Simulation summary

Task: estimate the r2SCAN meta-GGA result for Y5Rh4 [Pnma].
Answer: shear modulus 28 GPa and Young's modulus 76 GPa

Q: What does HSE06 hybrid DFT give for CuHf3V8O24 [P-1]?
A: The calculated least direct gap is 2.43 eV and the density is 4.92 g/cm³.

Q: What does DFT-LDA give for CsNi2Te3 [R-3m] (compare: mixture)?
A: The volume in LDA is 27.81 Å³ per atom and the formation energy in LDA is -0.408 eV per atom.

Q: What does r2SCAN meta-GGA give for Tl2HfO3 [Pnma]?
A: The net magnetic moment is 0.00 μB per atom.

Q: What does r2SCAN meta-GGA give for CdB4O7 [Pmn2_1]?
A: The calculated band gap is 3.86 eV.

Q: What does r2SCANh give for KLa2AlSe5 [I4/mcm]?
A: The formation energy is -1.91 eV per atom.

Task: estimate the r2SCAN meta-GGA result for NaBiNi2Te2 [P6_3/mmc].
Answer: density 7.44 g/cm³, energy above competing phases 69 meV/atom, cohesive energy 3.23 eV/atom and states at Fermi level 0.51 per eV per atom

Q: What does HSEsol give for Cu16Zn8Sn7TaPTe7Se24 [Cm]?
A: The calculated band gap is 0.84 eV.

Task: estimate the r2SCAN+rVV10, against HSE06's band edges result for Sb on the Te site (Sb_Te) in Mg2ZnTe3 [Cc].
Answer: defect's deepest level, from the nearer band edge 1.07 eV, defect's acceptor level, above the valence-band top 1.07 eV, defect's classical barrier to capture 1.68 eV and peak energy of the acceptor's emission 1.52 eV

Q: What does r2SCAN+rVV10 give for Rb2Nb40Sb11Te4I2 [Imm2]?
A: The volume is 21.5 Å³ per atom.

Task: estimate the the study of a defect (r2SCAN, against HSE06's band edges) result for C on N's site in Zn3Ga4Al3Ge3N13 [P21].
Answer: defect's formation energy in mid-gap, under the growth that favours it 1.92 eV

Task: estimate the r2SCAN+U+rVV10 result for the (110) surface of CuO2 [Pnnm] (remark: may be polar).
Answer: surface energy 1.42 J/m²

Task: estimate the DFT (PBEsol) result for Pd2RhSbTe2 [Pnma].
Answer: net magnetic moment 0.00 μB per atom

Q: What does r2SCAN+rVV10 give for CO2 (carbon dioxide) [Pa-3]?
A: The hole self-trapping energy is 0.03 eV and the depth of the self-trapped hole's level is 0.47 eV.

Q: What does r2SCAN meta-GGA give for KGa11O17 [P63/mmc]?
A: The volume is 12.0 Å³ per atom.

Q: What does r2SCAN meta-GGA give for NaTaS2 [P63/mmc]?
A: The bulk modulus is 87 GPa.

Q: What does r2SCAN meta-GGA give for the (11-20) surface plane of palmierite-type strontium orthovanadate?
A: The surface energy is 0.79 J/m².

Task: estimate the r2SCAN meta-GGA result for NbIr5Sn2 [I4/mmm].
Answer: formation energy -0.20 eV per atom

Task: estimate the r2SCAN meta-GGA result for CaSi2O5 [P-1].
Answer: calculated band gap 5.86 eV

Task: estimate the r2SCAN meta-GGA result for ThPd5Cd2 [Pbam].
Answer: shear modulus 20 GPa and Young's modulus 56 GPa

Task: estimate the r2SCAN meta-GGA result for SrSnF6 [P-31c].
Answer: electrons' distance to the next band at their edge 0.95 eV, holes' least distance to the next band, among the states near their edge 0.00 eV, hole mass in the lightest direction 41.83 mₑ, distance from the holes' edge to the other spin's 0.00 eV and holes' distance to the next band at their edge 0.00 eV

Task: estimate the r2SCAN meta-GGA result for KC2Sb [Cmcm].
Answer: bulk modulus 47 GPa

Task: estimate the r2SCAN meta-GGA result for the (011) surface plane of La2IrO6 [P2_1/c].
Answer: surface energy 0.71 J/m²

Task: estimate the r2SCAN meta-GGA result for the (210) surface plane of Sn3O4 (tritin tetroxide) [P2_1/c] (remark: perhaps lowered by a distortion).
Answer: surface energy 0.61 J/m²

Task: estimate the HSE06 hybrid DFT result for anti-Ruddlesden–Popper Ca4Bi2O.
Answer: calculated least direct gap 1.76 eV

Task: estimate the r2SCAN meta-GGA result for the (20-21) surface of NbP [P63/mmc].
Answer: work function 4.19 eV

Q: What does r2SCAN meta-GGA give for MgAl30O45 [R3]?
A: The formation energy is -3.24 eV per atom.

Task: estimate the DFT (PBEsol) result for Ba6SrCuSn8O24 [Amm2].
Answer: bulk modulus 144 GPa

Task: estimate the RPBE result for the (010) surface plane of YNi4In [Cmmm].
Answer: adsorption energy of N by RPBE -0.19 eV

Task: estimate the r2SCAN meta-GGA result for the (210) surface plane of SrNiSi [P2_13] (slab: large).
Answer: adsorption energy of H by r2SCAN -0.80 eV, adsorption energy of N by r2SCAN -1.20 eV and adsorption energy of H less that of N by r2SCAN 0.40 eV

Q: What does r2SCAN meta-GGA give for Ti3VRe2O [Fd-3m]?
A: The density is 10.01 g/cm³, the energy above competing phases is 70 meV/atom and the states at Fermi level is 0.36 per eV per atom.

Q: What does r2SCAN meta-GGA give for CsMoS2 [P-43m]?
A: The volume is 46.0 Å³ per atom.